With hybrid DFT (HSE06), we obtain for Ra2EuUO6 [P21/c] a theoretical energy band gap of 1.57 eV.